First-principles data

W3Te2S4, 2D sheet
functional: GGA-PBEsol
Γ-point frequency of the computational cell's topmost phonon branch: 404.1 cm⁻¹

cubic sodium molybdate
functional: r²SCAN
Γ-point frequency of the computational cell's topmost phonon branch: 909.8 cm⁻¹

Al3BN4, sheet
functional: PET-OMat-S (machine-learned potential)
Γ-point frequency of the computational cell's topmost phonon branch: 1026 cm⁻¹

A15 niobium-germanium
functional: r²SCAN
Γ-point frequency of the computational cell's topmost phonon branch: 195.8 cm⁻¹

B6N3As2P [P31m]
functional: LDA
Γ-point frequency of the computational cell's topmost phonon branch: 979.7 cm⁻¹
alloy formation enthalpy from the P3m1 parent compounds B2NP and B2NAs: -0.975 meV/atom

ordered Al0.25Ga0.75P [P-43m]
functional: GGA-PBE
Γ-point frequency of the computational cell's topmost phonon branch: 417.3 cm⁻¹
alloy formation enthalpy from the F-43m parent compounds AlP and GaP: 2.277 meV/atom

Sn4SiGe3O16 [Pmm2]
functional: rigid-ion Morse (force field)
Γ-point frequency of the computational cell's topmost phonon branch: 961.3 cm⁻¹
alloy formation enthalpy from the I41md parent compounds SnGeO4 and SnSiO4: 2.745 meV/atom

YSc3Si6N8O6 [Cm]
functional: MACE-MPA-0 (machine-learned potential)
Γ-point frequency of the computational cell's topmost phonon branch: 1056 cm⁻¹

Hg2Zr2P3Cl3 [C2/m]
functional: PBE+D3(BJ)
Γ-point frequency of the computational cell's topmost phonon branch: 340.2 cm⁻¹

Sr3HfTi2O9 [P-3m1]
functional: GGA-PBE
Γ-point frequency of the computational cell's topmost phonon branch: 825.5 cm⁻¹
harmonic mean of the directional hole effective masses: 1.240 m_e

BaPbV2Se6 [P-6m2]
functional: PET-OMat-S (machine-learned potential)
Γ-point frequency of the computational cell's topmost phonon branch: 264.8 cm⁻¹

cubic diamond (carbon)
functional: r²SCAN
Γ-point frequency of the computational cell's topmost phonon branch: 1324 cm⁻¹

zinc-blende ZnS [F-43m]
functional: GGA-PBEsol
Γ-point frequency of the computational cell's topmost phonon branch: 323.3 cm⁻¹

CoRuSi4 [P4/mmm]
functional: MACE-MPA-0 (machine-learned potential)
Γ-point frequency of the computational cell's topmost phonon branch: 399.3 cm⁻¹

Hf4S4TeSe3, 2D sheet
functional: GGA-PBEsol
Γ-point frequency of the computational cell's topmost phonon branch: 303.5 cm⁻¹

Sn3PbTe4 [Pm-3m]
functional: GGA-PBE
Γ-point frequency of the computational cell's topmost phonon branch: 81.98 cm⁻¹

calcium fluoride (CaF2) [P42/mnm]
functional: GGA-PBE
Γ-point frequency of the computational cell's topmost phonon branch: 413.2 cm⁻¹

GaIn2B5N8 [Pm]
functional: r²SCAN
Γ-point frequency of the computational cell's topmost phonon branch: 1234 cm⁻¹

Ir2RuFe6Ni3 [Cmmm]
functional: SevenNet-l3i5 (machine-learned potential)
Γ-point frequency of the computational cell's topmost phonon branch: 308.9 cm⁻¹

hexagonal LaH3O3
functional: GGA-PBEsol
Γ-point frequency of the computational cell's topmost phonon branch: 3662 cm⁻¹

MgAl3 [P63/mmc]
functional: CHGNet 0.3.0 (machine-learned potential)
Γ-point frequency of the computational cell's topmost phonon branch: 200.9 cm⁻¹
mixing energy relative to Mg and Al in the P63/mmc structure: -30.64 meV/atom

ordered In0.75Ga0.25S, 2D sheet
functional: PET-MAD-S 1.6 (machine-learned potential)
Γ-point frequency of the computational cell's topmost phonon branch: 333.2 cm⁻¹
alloy formation energy referenced to the corresponding GaS and InS sheets: 16.81 meV/atom

ScTaO4 [Cmc21]
functional: MACE-MPA-0 (machine-learned potential)
Γ-point frequency of the computational cell's topmost phonon branch: 955.6 cm⁻¹

AlBP2 [P-4m2]
functional: SevenNet-l3i5+D3(BJ) (machine-learned potential)
Γ-point frequency of the computational cell's topmost phonon branch: 766.6 cm⁻¹

ordered Al0.75Ga0.25Sb [P-43m]
functional: SevenNet-l3i5 (machine-learned potential)
Γ-point frequency of the computational cell's topmost phonon branch: 273.4 cm⁻¹
alloy formation enthalpy from the F-43m parent compounds GaSb and AlSb: 0.298 meV/atom

Ta3MoWC5 [Imm2]
functional: PET-MAD-S 1.6 (machine-learned potential)
Γ-point frequency of the computational cell's topmost phonon branch: 626.3 cm⁻¹

AlInGa4N6 [Cmm2]
functional: rVV10
Γ-point frequency of the computational cell's topmost phonon branch: 732.1 cm⁻¹

CsCl-type nickel monoaluminide
functional: PET-OMat-S (machine-learned potential)
Γ-point frequency of the computational cell's topmost phonon branch: 347.4 cm⁻¹

ordered In0.75Al0.25Te [Cmcm]
functional: PET-MAD-S 1.6 (machine-learned potential)
Γ-point frequency of the computational cell's topmost phonon branch: 311.8 cm⁻¹

ordered Si1.5Ge1.5N4 [Pm]
functional: GGA-PBE
Γ-point frequency of the computational cell's topmost phonon branch: 976.7 cm⁻¹
alloy formation enthalpy from the P63/m parent compounds Si3N4 and Ge3N4: 15.06 meV/atom

Sn2Ge2HfSi3O16 [Pmm2]
functional: SevenNet-l3i5 (machine-learned potential)
Γ-point frequency of the computational cell's topmost phonon branch: 909.9 cm⁻¹

Hg4S2TeSe [Pm]
functional: GGA-PBEsol
Γ-point frequency of the computational cell's topmost phonon branch: 266.6 cm⁻¹
alloy formation enthalpy from the Pmn21 parent compounds Hg2SSe and Hg2STe: 3.883 meV/atom